First-principles data

| formula | case | theory | remark | ordinary component of the high-frequency dielectric tensor, E ⊥ c | electronic contribution-only relative permittivity ε_∞,33, 3 ∥ c |
|---|---|---|---|---|---|
| La-doped wurtzite Al0.67Sc0.33N with La on 16.7% of cation sites | (0001) film, equibiaxial strain -3%, one SQS realization, cell contents Al24Sc16La8N48 | r2SCAN+rVV10 | this method missed its lab check | 5.87 | 5.96 |
| hexagonal wurtzite Zn0.67Mg0.33O having Li on 4.17% of its cation sites and compensating vacancies on 2.08% of its O sites | fully relaxed Zn30Mg16Li2O47 supercell, one special quasi-random structure | r2SCAN+rVV10 | this method missed its lab check | 3.59 | 3.66 |
| lithium- and titanium-codoped wurtzite AlN, with 4.17% and 8.33% of cation sites occupied, respectively | fully relaxed Al42Ti4Li2N48 supercell, one special quasi-random structure | DFT-LDA | the same calculation in r2SCAN+rVV10 missed its lab check | 4.89 | 5.20 |
| wurtzite GaN with Zn on 12.5% of the cation sites and compensating vacancies on 4.17% of the N sites | stress-free, one quasi-random Ga42Zn6N46 cell | DFT-LDA | the same calculation in r2SCAN+rVV10 missed its lab check | 6.17 | 6.32 |
| wurtzite-structure AlN alloyed with Sc at 41.7% cation-site occupancy, Sc atoms filling entire columns along c | supercell of Al28Sc20N48, σ_ij = 0 for all components | r2SCAN+rVV10 | this method missed its lab check | 5.18 | 5.40 |
| wurtzite AlN with Gd on 16.7% of the cation sites | (0001) film at -1% biaxial strain, one quasi-random Al40Gd8N48 cell | r2SCAN meta-GGA | the same calculation in r2SCAN+rVV10 missed its lab check | 4.82 | 4.95 |
| wurtzite AlN with Zn on 8.33% of the cation sites and Hf on 8.33% of the cation sites | (0001) film at +2% biaxial strain, one quasi-random Al40Zn4Hf4N48 cell | r2SCAN meta-GGA | the same calculation in r2SCAN+rVV10 missed its lab check | 4.64 | 4.89 |
| magnesium- and silicon-codoped wurtzite AlN, with 12.5% and 12.5% of cation sites occupied, respectively | fully relaxed Al36Mg6Si6N48 supercell, one special quasi-random structure | HSE06 hybrid DFT | the same calculation in r2SCAN+rVV10 missed its lab check | 4.16 | 4.34 |
| Hf-doped wurtzite AlN with Hf on 6.25% of cation sites and charge-compensating vacancies on 2.08% of cation sites | (0001) film, equibiaxial strain +1%, one SQS realization, cell contents Al44Hf3N48 | DFT-LDA | the same calculation in r2SCAN+rVV10 missed its lab check | 4.71 | 4.94 |
| In-doped wurtzite GaN with In on 16.7% of cation sites | (0001) film, equibiaxial strain -1%, one SQS realization, cell contents Ga40In8N48 | DFT-LDA | the same calculation in r2SCAN+rVV10 missed its lab check | 5.95 | 6.23 |
| Y-doped wurtzite Al0.75Sc0.25N with Y on 4.17% of cation sites | fully relaxed Al34Sc12Y2N48 supercell, one special quasi-random structure | HSE06 hybrid DFT | the same calculation in r2SCAN+rVV10 missed its lab check | 4.70 | 4.87 |
| Ga-doped wurtzite Al0.75Sc0.25N with Ga on 8.33% of cation sites | (0001) film, equibiaxial strain +2%, one SQS realization, cell contents Al32Sc12Ga4N48 | r2SCAN+rVV10 | this method missed its lab check | 4.93 | 5.16 |